Calculated properties

* cubic titanium disulfide, tantalum replacing titanium, 1 out of 16: DFT-r2SCAN substitution energy E_sub 0.60 eV
* Cd5HgSeTe5 (space group P3m1), Ga substituting for Hg, 1 in 4: DFT-r2SCAN substitution energy E_sub 0.24 eV
* Ga5InSe2S4 (space group #8), bromine replacing selenium (site 2 of 2), 1 out of 6: PET-MAD-S 1.6+D3(BJ) (machine-learned potential) substitution energy E_sub 0.58 eV
* Hf3AlN (space group Cmcm), W substituting for Hf (15-fold site), 1 in 18: OFR2 (remark: doubtful: it includes the strain energy of another functional's geometry) substitution energy E_sub 1.55 eV
* WTi3Si8 (space group #21), aluminum replacing silicon (next to 9 Si, 4 Ti and 1 W), 1 out of 16: DFT-HSE06 (remark: doubtful: it includes the strain energy of another functional's geometry) substitution energy E_sub 0.05 eV
* CuNiZr4 (space group #97), niobium replacing zirconium, 1 out of 16: DFT-r2SCAN substitution energy E_sub 0.38 eV
* Al9Ag2Ca3 (space group #12), mercury replacing aluminum (8-fold site), 1 out of 18: DFT-HSE06 substitution energy E_sub -0.16 eV
* barium stannate (space group #74), sodium replacing barium, 1 out of 6: DFT-PBEsol substitution energy E_sub 4.99 eV
* SrCoGa5 (space group P4/mmm), Hf substituting for Sr, 1 in 4: DFT-HSE06 substitution energy E_sub -1.43 eV
* chalcopyrite cadmium tin arsenide, sulfur replacing arsenic, 1 out of 20: DFT-r2SCAN (remark: doubtful) substitution energy E_sub -0.24 eV
* InZr4MgC2 (space group #187), silicon replacing indium, 1 out of 4: DFT (LDA) (remark: doubtful: it includes the strain energy of another functional's geometry) substitution energy E_sub 0.10 eV
* thallium bromide (space group #194), zinc replacing thallium, 1 out of 18: DFT-r2SCAN substitution energy E_sub 1.77 eV